Computed values

We ran PBEsol ΔSCF on r2SCAN+rVV10 geometries on a B atom (bonded to 3 F, and to O of the surface) of intact adsorbed BF3 on non-crystalline Al2O3 carrying 7.2 OH per nm² of surface (0.90 nm⁻² coverage) (remark: its lab check passed, but had no case like this; one small patch, and a learned potential made the glass; the surface is metastable, as it has a lower form; a bond of the surface opens) and found that its B 1s core ionization energy (relative to the vacuum level of the surface with no adsorbate, calibrated using one experimental peak) is 199.52 eV.
We ran DFT (PBEsol) on the Σ5 (310)[001] symmetric tilt grain boundary in fcc Ag (remark: not checked against measurements) and found that its work of separation into two free surfaces is 1.78 J m⁻².